| Compound | Theory | Remark | Valence band offset E_v(bottom layer) − E_v(top layer) [eV] |
|---|---|---|---|
| 1L-HfS2/1L-ZrSeS | r2SCAN+rVV10 with HSE06 band edges | this method failed a lab check: barrier for holes | 0.636 |
| In2Se3-tet on PtTeSe | r2SCAN+rVV10 with HSE06 band edges | this method failed a lab check: barrier for holes | -0.0780 |
| 1L-MoS2/1L-WSeTe | r2SCAN+rVV10 with HSE06 band edges | this method failed a lab check: barrier for holes | 1.50 |
| LaOBr on SnS2 | r2SCAN+rVV10 with HSE06 band edges | this method failed a lab check: barrier for holes | 0.523 |
| 1L-MoS2/1L-GaSe | r2SCAN+rVV10 with HSE06 band edges | this method failed a lab check: barrier for holes | -0.121 |
| 1L-MoSe2/1L-CdPSe3 | r2SCAN+rVV10 with HSE06 band edges | this method failed a lab check: barrier for holes | -0.607 |
| CaI2 on GeI2 | r2SCAN+rVV10 with HSE06 band edges | this method failed a lab check: barrier for holes | 0.832 |
| 1L-ScOBr/1L-PtSe2 | r2SCAN+rVV10 with HSE06 band edges | this method failed a lab check: barrier for holes | 2.27 |
| 1L-MgCl2/1L-WTeSe | r2SCAN+rVV10 with HSE06 band edges | this method failed a lab check: barrier for holes | 3.84 |
| 1L-BN/1L-MoS2 | r2SCAN+rVV10 with HSE06 band edges | this method failed a lab check: barrier for holes | 0.464 |
| WSi2N4 on Bi2Se3 | r2SCAN+rVV10 with HSE06 band edges | this method failed a lab check: barrier for holes | -0.626 |
| 1L-GaSe/1L-BiI3 | r2SCAN+rVV10 with HSE06 band edges | this method failed a lab check: barrier for holes | -0.468 |
| 1L-Mo0.5W0.5Te2/1L-GeH | r2SCAN+rVV10 with HSE06 band edges | this method failed a lab check: barrier for holes | -0.208 |
| 1L-Mo0.5W0.5Se2/1L-PbI2 | r2SCAN+rVV10 with HSE06 band edges | this method failed a lab check: barrier for holes | -1.36 |
| 1L-ZrS2/1L-ZrSeS | r2SCAN+rVV10 with HSE06 band edges | this method failed a lab check: barrier for holes | 0.742 |
| 1L-PtSSe/1L-ZrSeS | r2SCAN+rVV10 with HSE06 band edges | this method failed a lab check: barrier for holes | -0.193 |
| 1L-BiI3/1L-GaGeTe | r2SCAN+rVV10 with HSE06 band edges | this method failed a lab check: barrier for holes | 1.49 |
| 1L-ZrSeS/1L-WSSe | r2SCAN+rVV10 with HSE06 band edges | this method failed a lab check: barrier for holes | 0.988 |
| 1L-CaI2/1L-PtSeS | r2SCAN+rVV10 with HSE06 band edges | this method failed a lab check: barrier for holes | 0.389 |
| 1L-CdCl2/1L-BiITe | r2SCAN+rVV10 with HSE06 band edges | this method failed a lab check: barrier for holes | 3.15 |
| 1L-In2Se3-oct/1L-MoO3 | r2SCAN+rVV10 with HSE06 band edges | unreliable, as it has next to no gap; this method failed a lab check: barrier for holes | -2.54 |
| 1L-InOBr/1L-MgAl2Se4 | r2SCAN+rVV10 with HSE06 band edges | this method failed a lab check: barrier for holes | 2.62 |
| SnS on GeSe | r2SCAN+rVV10 with HSE06 band edges | this method failed a lab check: barrier for holes | 0.116 |
| 1L-PtTeSe/1L-WSi2N4 | r2SCAN+rVV10 with HSE06 band edges | this method failed a lab check: barrier for holes | -0.0889 |